DFT results

| Crystal | Symmetry | Case | Method | Remark | Result |
|---|---|---|---|---|---|
| LaY3Pd4O10 | Pm | +2.4% biaxial strain in the (001) plane | mBJ | - | calculated band gap E_g 1.52 eV |
| wurtzite BeS | P63mc | at 4 GPa | r2SCAN meta-GGA | - | volumetric change -3.774 % |
| La2PdZnO6 | #148 | - | PBEsol+SOC | - | average electron effective mass 1.83 m_0 |
| CuAl2Se4 | I-42m | - | DFT-LDA | - | density of states within about 0.2 eV of the Fermi energy 0.512 states/eV per atom |
| Y2CuAg | #38 | - | r2SCAN meta-GGA | - | mass density 6.250 g/cc; average nearest-neighbor distance 2.896 Å; cell length a 4.637 Å; lattice constant b 3.765 Å; lattice parameter c 10.63 Å; Cu-site bond length averaged over the 9 nearest neighbours 2.984 Å |
| La3FeBi | #160 | - | AM05 | - | cell volume per atom 28.3 A^3/atom |
| InGa | Fd-3m | - | TPSS | - | cell volume per atom 22.5 A^3/atom |
| ZrRu4Ga3 | #123 | - | HSE06 hybrid DFT | - | incompressibility 221 GPa |
| LiZn3 | #194 | - | HSE06 hybrid DFT | - | density of states within about 0.2 eV of the Fermi energy 0.219 states/eV per atom |
| SnZrCl6 | R-3 | +0.8% uniaxial strain along [0001] | PET-MAD-S 1.6 (machine-learned potential) | - | lowest Γ-point phonon frequency excluding acoustic modes (imaginary reported as negative) 35.87 cm-1 |
| RbTaF3 | #221 | -1.5% biaxial strain in the (001) plane | r2SCAN meta-GGA | - | mass density 6.801 g/cc; average nearest-neighbor distance 2.312 Å; minimum first-shell coordination distance d_min of F 2.122 Å; longest F bond length in the first coordination shell 2.192 Å; relative change in the (001) interplanar spacing 1.752 % |
| HfZr2Co3Zn3In3 | #44 | +0.5% biaxial strain in the (001) plane | r²SCAN+SOC | - | calculated band gap E_g 0.00 eV |
| Mg3NSb | #221 | +0.8% biaxial strain in the (001) plane | DFT (PBEsol) | - | cell volume per atom 16.5 A^3/atom |
| Rb3Li2I5 | Immm | - | HSE06 hybrid DFT | - | calculated band gap E_g 4.44 eV |
| In3Al2P4Sb | #44 | -1.6% uniaxial strain along [100] | HSE06 hybrid DFT | - | lowest Γ-point phonon frequency excluding acoustic modes (imaginary reported as negative) 46.20 cm-1 |
| Ba2TaVN6 | #38 | - | r2SCAN meta-GGA | - | formation energy from the elements -0.95 eV/atom |
| SrNiAgGa | #160 | - | MACE-MPA-0 (machine-learned potential) | - | incompressibility 49 GPa |
| Ta2NbWSe6 | #146 | - | DFT (PBEsol) | doubtful: the cell is unstable against strain in DFT | second-order elastic constant C11 104.2 GPa; second-order elastic constant C12 135.9 GPa; second-order elastic constant C13 123.5 GPa; second-order elastic constant C33 192.5 GPa; second-order elastic constant C44 108.4 GPa |
| Nb2S | #129 | +3% uniaxial strain along [110] | GFN1-xTB (tight binding) | doubtful: it relaxed to a cell whose proportions differ from the given one's by over 8%; without LO-TO splitting | ω_max(Γ) 247 cm-1 |
| LuInGa | P-6m2 | - | PET-MAD-S 1.6 (machine-learned potential) | without LO-TO splitting | ω_max(Γ) 191 cm-1 |
| Sc2PN | P4/mmm | - | HSE12 | - | density of states within about 0.2 eV of the Fermi energy 0.028 states/eV per atom |
| ordered Sn0.6Si0.3Ge0.1 | #160 | at 1.5 GPa | PET-OMAD-S (machine-learned potential) | - | lowest Γ-point phonon frequency excluding acoustic modes (imaginary reported as negative) 22.05 cm-1 |
| SrAu4ZnIn | #119 | - | GAM | - | calculated band gap E_g 0.00 eV |
| RuPt2 | #139 | - | GAM | - | formation energy from the elements 0.20 eV/atom |